Simulation summary

We ran r2SCAN meta-GGA on SnZnSbP (space group Cc) and found that its ΔE for the lowest-energy site swap of two unlike atoms is 0.61 eV.